First-principles data

Formula & Symmetry & Functional & Theoretical minimum direct energy gap less the fundamental gap with the dielectric-dependent range-separated hybrid DD-RSH-CAM [eV] \\
\hline
RaSc2F8 & C2/m & DD-RSH-CAM with spin-orbit coupling & 0.00 \\
MoN2 & P-6m2, No. 187 & DD-RSH-CAM with spin-orbit coupling & 0.45 \\
As4Si3 & I-42m, No. 121 & DD-RSH-CAM with spin-orbit coupling & 0.51 \\
Ga2MgN4Si & Pmn2_1, No. 31 & DD-RSH-CAM with spin-orbit coupling & 0.09 \\
HgMg3Te4 & P-43m, No. 215 & DD-RSH-CAM with spin-orbit coupling & 0.00 \\
ZnAlPS & R3m & DD-RSH-CAM with spin-orbit coupling & 0.23 \\
kesterite BeCu2Se4Sn & - & DD-RSH-CAM with spin-orbit coupling & 0.00 \\
In2K2O6Pb & C2/m, No. 12 & DD-RSH-CAM with spin-orbit coupling & 0.05 \\
Ge2MgO5 & Pbam, No. 55 & DD-RSH-CAM with spin-orbit coupling & 0.00 \\
Hg2Mg3Se5 & I-4m2, No. 119 & DD-RSH-CAM with spin-orbit coupling & 0.00 \\
Al2GeTe & I-42d & DD-RSH-CAM with spin-orbit coupling & 0.00 \\
As3KSi3 & Pbam, No. 55 & DD-RSH-CAM with spin-orbit coupling & 0.05 \\
chalcopyrite AlCuSe2 & I-42d, No. 122 & DD-RSH-CAM with spin-orbit coupling & 0.00 \\
ilmenite NaBiO3 & R-3 & DD-RSH-CAM with spin-orbit coupling & 0.08 \\
CrMgO4 & Cmcm, No. 63 & DD-RSH-CAM & 0.09 \\
Ba2O6SrW & C2/m, No. 12 & DD-RSH-CAM with spin-orbit coupling & 0.12 \\
Ga2InP3 & Cc, No. 9 & DD-RSH-CAM with spin-orbit coupling & 0.05 \\
perovskite CdO3Sn & - & DD-RSH-CAM with spin-orbit coupling & 0.00 \\
Mg4ZnSe5 & Cmc21 & DD-RSH-CAM with spin-orbit coupling & 0.00 \\
Zn3In2Te6 & R3 & DD-RSH-CAM with spin-orbit coupling & 0.00 \\
In2SeS2 & I41md & DD-RSH-CAM with spin-orbit coupling & 0.00 \\
YAl3O6 & C2/c & DD-RSH-CAM with spin-orbit coupling & 0.28 \\
zircon (O4SiZr) & - & DD-RSH-CAM with spin-orbit coupling & 0.32 \\
Be17Ca12O29 & F-43m, No. 216 & DD-RSH-CAM & 0.00 \\
B2O12Pb6W & Cmcm, No. 63 & DD-RSH-CAM with spin-orbit coupling & 0.03 \\
chalcopyrite As2MgSi & I-42d, No. 122 & DD-RSH-CAM with spin-orbit coupling & 0.00 \\
Ag2CdSe3SiTe & Cm, No. 8 & DD-RSH-CAM with spin-orbit coupling & 0.02 \\
BaSe3 & P-42_1m, No. 113 & DD-RSH-CAM with spin-orbit coupling & 0.08 \\
cubic AsGa & - & DD-RSH-CAM with spin-orbit coupling & 0.00 \\
BaP10Si7 & P1, No. 1 & DD-RSH-CAM with spin-orbit coupling & 0.10 \\
Bi2O4Zn & C2/m, No. 12 & DD-RSH-CAM with spin-orbit coupling & 0.39 \\
Ba3Lu4O9 & R3, No. 146 & DD-RSH-CAM with spin-orbit coupling & 0.00 \\